Task: estimate the DFT-r2SCAN result for Nb5Ga2C3 (R-3m).
Answer: enthalpy of formation -0.67 eV per atom

Task: estimate the MS-B86bl result for LiAlPb2O6 (R3, no. 146) (remark: doubtful: it includes the strain energy of another functional's geometry).
Answer: enthalpy of formation -1.43 eV per atom

Task: estimate the DFT-PBEsol result for Be3HgS4 (P-43m, no. 215).
Answer: enthalpy of formation -0.79 eV per atom

Task: estimate the rVV10 result for C6H8B2O4 (P-1).
Answer: enthalpy of formation -0.78 eV per atom

Q: What does vdW-DF2 give for NiAs-type VS (P6_3/mmc, no. 194)?
A: The enthalpy of formation is -0.81 eV per atom.
As measured, VS (P63/mmc) has a formation enthalpy of -188 kJ/mol (B8, 298 K).

Task: estimate the DFT (LDA) result for ordered Ba0.5Ca0.5MoO4 (I-4, no. 82) (remark: doubtful: it includes the strain energy of another functional's geometry).
Answer: enthalpy of formation -2.84 eV per atom

Task: estimate the MACE-MPA-0 (machine-learned potential) result for Au3GaSbBi (P2_1/m, no. 11).
Answer: enthalpy of formation -0.08 eV per atom

Q: What does DFT (LDA) give for chalcopyrite CuAlS2?
A: The enthalpy of formation is -0.93 eV per atom.

Q: What does DFT-HSE06 give for TaNiGa (F-43m) (remark: doubtful: it includes the strain energy of another functional's geometry)?
A: The enthalpy of formation is -0.39 eV per atom.

Q: What does DFT-PBEsol give for KScSe2 (P3m1, no. 156)?
A: The enthalpy of formation is -1.53 eV per atom.

Q: What does DFT-r2SCAN give for GeSeS (P2/m)?
A: The enthalpy of formation is 0.02 eV per atom.

Q: What does DFT-r2SCAN give for CuGaO2 (Pm, no. 6) (remark: doubtful: it includes the strain energy of another functional's geometry)?
A: The enthalpy of formation is -1.26 eV per atom.

Q: What does PET-OMAD-S (machine-learned potential) give for In5Bi3S3 (Pmm2, no. 25)?
A: The enthalpy of formation is -0.14 eV per atom.

Task: estimate the DFT-PBEsol result for La2Cu2Au3 (C2/m, no. 12).
Answer: enthalpy of formation -0.52 eV per atom

Q: What does DFT-r2SCAN give for Hg2Be3Se5 (R3m, no. 160)?
A: The enthalpy of formation is -0.53 eV per atom.

Task: estimate the DFT (LDA) result for Ag2Zn3Al3 (R32, no. 155).
Answer: enthalpy of formation -0.04 eV per atom

Task: estimate the DFT-r2SCAN result for La2MnAlO6 (R-3, no. 148).
Answer: enthalpy of formation -3.26 eV per atom

Q: What does DFT-r2SCAN give for Lu3GeS2 (C2/c, no. 15)?
A: The enthalpy of formation is -1.82 eV per atom.

Task: estimate the DFT-HSE06 result for In2BAl2P5 (I-4m2, no. 119) (remark: doubtful: it includes the strain energy of another functional's geometry).
Answer: enthalpy of formation -0.30 eV per atom

Q: What does PET-MAD-S 1.6 (machine-learned potential) give for Sc2Si3 (Immm)?
A: The enthalpy of formation is -0.66 eV per atom.

Q: What does WC give for CdTlSbS (R3m, no. 160) (remark: doubtful: it includes the strain energy of another functional's geometry)?
A: The enthalpy of formation is -0.12 eV per atom.

Q: What does BEEF-vdW give for Ba2AuAg3Ge4 (P-4m2, no. 115)?
A: The enthalpy of formation is -0.31 eV per atom.

Q: What does DFT-r2SCAN give for ordered Hg0.5Cd0.5S0.5Te0.5 (R3m, no. 160)?
A: The enthalpy of formation is -0.39 eV per atom.

Q: What does PET-OMat-S (machine-learned potential) give for Y3AlN (Pm-3m, no. 221)?
A: The enthalpy of formation is -0.98 eV per atom.